{"compound": "tetragonal Li2TlAlS4", "space_group": "I-42m, No. 121", "method": "r²SCAN+rVV10", "theoretical gap's slope with the logarithm of the volume [eV]": -3.83, "gap's slope with pressure [meV per GPa]": 82.1, "theoretical least direct gap's slope with the logarithm of the volume [eV]": -2.73}
{"compound": "KBr3", "space_group": "Pnnm", "method": "r²SCAN+rVV10", "theoretical gap's slope with the logarithm of the volume [eV]": 0.36, "gap's slope with pressure [meV per GPa]": -31.7, "theoretical least direct gap's slope with the logarithm of the volume [eV]": 0.47}